{"compound": "the reaction CH3CH2OH* → CH2CH2OH* + H* on Mo(110) precovered with 3.6 PF3 per nm²", "system": "1.12 nm² cell", "method": "rev-vdW-DF2", "C-H distance in the transition state (breaking bond) [Å]": 1.58, "magnitude of the transition state's imaginary frequency (rigid slab) [cm-1]": 1017, "net Bader charge on the adsorbate in the transition state [e]": -0.33, "zero-point correction to the forward barrier [eV]": -0.17}
{"compound": "reaction Ni(acac)2* → Ni(CH3C(O)CC(CH3)O)(acac)* + H* on Al/Ni-terminated NiAl(110) precovered with 3.0 C2H5 per nm²", "system": "1.64 nm² cell, acac: acetylacetonate", "method": "rev-vdW-DF2", "C-H distance in the transition state (breaking bond) [Å]": 1.58, "magnitude of the transition state's imaginary frequency (rigid slab) [cm-1]": 861, "net Bader charge on the adsorbate in the transition state [e]": -1.46, "zero-point correction to the forward barrier [eV]": -0.13}
{"compound": "the reaction CCCHCHO* + O* → CCCHCO* + OH* on Ir(100)", "method": "rev-vdW-DF2", "C-H distance in the transition state (breaking bond) [Å]": 1.52, "H-O distance in the transition state (forming bond) [Å]": 1.14, "magnitude of the transition state's imaginary frequency (rigid slab) [cm-1]": 962, "net Bader charge on the adsorbate in the transition state [e]": -1.38, "zero-point correction to the forward barrier [eV]": -0.14}
{"compound": "reaction Ti(CH3CH(CH3)O)4* → Ti(CH3CH(CH3)O)3(CH3C(CH3)O)* + H* on Si-terminated C54-TiSi2(111) precovered with 7.7 CH3 per nm²", "system": "1.82 nm² surface supercell", "method": "rev-vdW-DF2", "remark": "the surface itself rearranges; a lower path may have been missed", "C-H distance in the transition state (breaking bond) [Å]": 2.29, "magnitude of the transition state's imaginary frequency (rigid slab) [cm-1]": 71, "net Bader charge on the adsorbate in the transition state [e]": -0.37, "zero-point correction to the forward barrier [eV]": -0.20}
{"compound": "the reaction Rh(CH2CHCH2)(CO)2* → Rh(CH2CHCH)(CO)2* + H* on Al/Rh-terminated RhAl(110) precovered with 2.0 CH3CH(CH2)CH3 per nm²", "system": "1.01 nm² cell", "method": "rev-vdW-DF2", "remark": "the barrier may be too high, as the path starts above the reactants' lowest state", "C-H distance in the transition state (breaking bond) [Å]": 1.63, "magnitude of the transition state's imaginary frequency (rigid slab) [cm-1]": 773, "net Bader charge on the adsorbate in the transition state [e]": -1.05, "zero-point correction to the forward barrier [eV]": -0.18}
{"compound": "reaction CH3* → CH2* + H* on Si-terminated NiSi2(111) precovered with 3.5 CH3 per nm²", "system": "1.15 nm² surface supercell", "method": "rev-vdW-DF2", "C-H distance in the transition state (breaking bond) [Å]": 1.72, "magnitude of the transition state's imaginary frequency (rigid slab) [cm-1]": 718, "net Bader charge on the adsorbate in the transition state [e]": -1.02, "zero-point correction to the forward barrier [eV]": -0.15}
{"compound": "elementary step CH₂CHCH(CH₂)O* + O* → CH₂CCH(CH₂)O* + OH* on Rh(100)", "method": "rev-vdW-DF2", "C-H distance in the transition state (breaking bond) [Å]": 1.52, "H-O distance in the transition state (forming bond) [Å]": 1.15, "magnitude of the transition state's imaginary frequency (rigid slab) [cm-1]": 1134, "net Bader charge on the adsorbate in the transition state [e]": -1.22, "zero-point correction to the forward barrier [eV]": -0.16}
{"compound": "reaction Co(iPr-amd)2* → Co(CH3CH(CH3)NC(CH3)NC(CH3)CH3)(iPr-amd)* + H* on Co/Si-terminated CoSi(100) precovered with 14.1 Si per nm²", "system": "1.56 nm² cell, iPr-amd: N,N'-diisopropylacetamidinate", "method": "rev-vdW-DF2", "remark": "the surface itself rearranges; DFT didn't follow the whole path", "C-H distance in the transition state (breaking bond) [Å]": 1.74, "magnitude of the transition state's imaginary frequency (rigid slab) [cm-1]": 552, "net Bader charge on the adsorbate in the transition state [e]": -0.60, "zero-point correction to the forward barrier [eV]": -0.16}